{"compound": "Ag2Cu2CrTe4", "space_group": "C2/m", "method": "HSE", "calculated band gap [eV]": 0.00}
{"compound": "Nb2Ir2GaBi", "space_group": "I-42d", "method": "r²SCAN", "calculated smallest direct gap [eV]": 0.680}